First-principles data

HSE06 + SOC gives electrons in AgBiCr4O14 in I4 (remark: The electrons are so heavy that they may hop rather than move in bands, which the calculation assumes) an absolute Seebeck coefficient S(T = 900 K) at doping level N = 1e+18 cm⁻³ of -817 μV K⁻¹, an absolute Seebeck coefficient S(T = 900 K) at doping level N = 1e+19 cm⁻³ of -619 μV K⁻¹, an absolute Seebeck coefficient S(T = 900 K) at doping level N = 1e+20 cm⁻³ of -421 μV K⁻¹ and an absolute Seebeck coefficient S(T = 900 K) at doping level N = 1e+21 cm⁻³ of -223 μV K⁻¹.
r²SCAN + SOC gives negative charge carriers (e⁻) in Cu2HgS2Se2Sn in C2, monoclinic (remark: The undoped crystal's own electrons and holes change the coefficient by 10 μV/K or more up to 10¹⁸ per cm³ at 300 K, up to 10¹⁹ at 600 K and up to 10¹⁹ at 900 K, and the second set's often at heavier doping and lower temperature too. Those values hang on the gap, and on giving electrons and holes the same relaxation time. r2SCAN can close a real gap. HSE06 gives these bands a gap of 0.49 eV) an absolute Seebeck coefficient S(T = 900 K) at doping level N = 1e+18 cm⁻³ of -50 μV K⁻¹, an absolute Seebeck coefficient S(T = 900 K) at doping level N = 1e+19 cm⁻³ of -68 μV K⁻¹ and an absolute Seebeck coefficient S(T = 900 K) at doping level N = 1e+20 cm⁻³ of -117 μV K⁻¹.
r²SCAN + SOC gives p-type conduction in AuGe2S2 in C2/m, monoclinic (remark: The undoped crystal's own electrons and holes change the coefficient by 10 μV/K or more up to 10²¹ per cm³ at 300 K, up to 10²¹ at 600 K and up to 10²¹ at 900 K, and the second set's often at heavier doping and lower temperature too. Those values hang on the overlap, and on giving electrons and holes the same relaxation time. r2SCAN can close a real gap. HSE06 gives these bands no gap) an absolute Seebeck coefficient S(T = 900 K) at doping level N = 1e+18 cm⁻³ of 26 μV K⁻¹, an absolute Seebeck coefficient S(T = 900 K) at doping level N = 1e+19 cm⁻³ of 26 μV K⁻¹, an absolute Seebeck coefficient S(T = 900 K) at doping level N = 1e+20 cm⁻³ of 26 μV K⁻¹ and an absolute Seebeck coefficient S(T = 900 K) at doping level N = 1e+21 cm⁻³ of 22 μV K⁻¹.
r²SCAN + SOC predicts that negative charge carriers (e⁻) in BBaFO3Zn in P-6, hexagonal has an absolute Seebeck coefficient S(T = 900 K) at doping level N = 1e+18 cm⁻³ of -549 μV K⁻¹, an absolute Seebeck coefficient S(T = 900 K) at doping level N = 1e+19 cm⁻³ of -352 μV K⁻¹ and an absolute Seebeck coefficient S(T = 900 K) at doping level N = 1e+20 cm⁻³ of -168 μV K⁻¹.
r²SCAN + SOC gives negative charge carriers (e⁻) in GaO6Sr2Ta in I4/m, tetragonal an absolute Seebeck coefficient S(T = 900 K) at doping level N = 1e+18 cm⁻³ of -791 μV K⁻¹, an absolute Seebeck coefficient S(T = 900 K) at doping level N = 1e+19 cm⁻³ of -593 μV K⁻¹, an absolute Seebeck coefficient S(T = 900 K) at doping level N = 1e+20 cm⁻³ of -396 μV K⁻¹ and an absolute Seebeck coefficient S(T = 900 K) at doping level N = 1e+21 cm⁻³ of -211 μV K⁻¹.
HSE06 + SOC predicts that electrons in CuPt-ordered In2AsP in R3m has an absolute Seebeck coefficient S(T = 900 K) at doping level N = 1e+18 cm⁻³ of -285 μV K⁻¹ and an absolute Seebeck coefficient S(T = 900 K) at doping level N = 1e+19 cm⁻³ of -126 μV K⁻¹.
r²SCAN + SOC predicts that negative charge carriers (e⁻) in Al2Ba3P4 in Pnma, orthorhombic has an absolute Seebeck coefficient S(T = 900 K) at doping level N = 1e+18 cm⁻³ of -715 μV K⁻¹, an absolute Seebeck coefficient S(T = 900 K) at doping level N = 1e+19 cm⁻³ of -518 μV K⁻¹, an absolute Seebeck coefficient S(T = 900 K) at doping level N = 1e+20 cm⁻³ of -321 μV K⁻¹ and an absolute Seebeck coefficient S(T = 900 K) at doping level N = 1e+21 cm⁻³ of -135 μV K⁻¹.
r²SCAN + SOC predicts that negative charge carriers (e⁻) in 6H-CSi has an absolute Seebeck coefficient S(T = 900 K) at doping level N = 1e+18 cm⁻³ of -680 μV K⁻¹, an absolute Seebeck coefficient S(T = 900 K) at doping level N = 1e+19 cm⁻³ of -482 μV K⁻¹, an absolute Seebeck coefficient S(T = 900 K) at doping level N = 1e+20 cm⁻³ of -285 μV K⁻¹ and an absolute Seebeck coefficient S(T = 900 K) at doping level N = 1e+21 cm⁻³ of -107 μV K⁻¹.